Computed values

Sr₂OBr₂ in Ibam; r2SCAN; static k value: 9.7
BeZn₃Te₄ in R3m, under +6.75% shear between [11̄00] and [0001]; r2SCAN; static k value: 10.0